First-principles data

When a (10-10)-oriented Sr2PtIn6 surface (space group P-3m1) (d_slab = 11.2 Å) is calculated with SCAN+rVV10 (remark: doubtful: it includes the strain energy of another functional's geometry), the E_surf is 0.63 J/m^2. When a (11-20)-oriented SrSnO3 surface (space group R-3c) (d_slab = 8.6 Å) is calculated with rigid-ion Morse (force field) (remark: doubtful), the E_surf is 1.69 J/m^2. We ran vdW-DF3-opt1 on the (100) surface of HfCuGe2 (space group P4/nmm) (9.4 Å film) (remark: doubtful: it includes the strain energy of another functional's geometry) and found that its E_surf is 1.92 J/m^2. We ran HSE on a (10-10)-oriented FeCo8Ni3 surface (space group P-31m) (d_slab = 7.4 Å) (remark: doubtful: it includes the strain energy of another functional's geometry) and found that its E_surf is 1.86 J/m^2. We ran SevenNet-0 (machine-learned potential) on the (100) surface of SnPtO4 (space group Cmmm) (13.1 Å film) and found that its E_surf is 0.86 J/m^2. When a (1 1 0)-oriented B2 ScIr surface (space group Pm-3m) (d_slab = 6.8 Å) is calculated with r²SCAN+rVV10, the E_surf is 2.27 J/m^2. When a (1 1 0)-oriented NaCl-type DyS surface (d_slab = 3.9 Å) is calculated with r²SCAN+SOC (remark: not the ground state; doubtful: it includes the strain energy of another functional's geometry), the E_surf is 1.07 J/m^2. We ran optPBE-vdW on a (11-20)-oriented Zr2AlN surface (space group R-3m) (d_slab = 8.0 Å) (remark: doubtful: it includes the strain energy of another functional's geometry) and found that its E_surf is 1.92 J/m^2.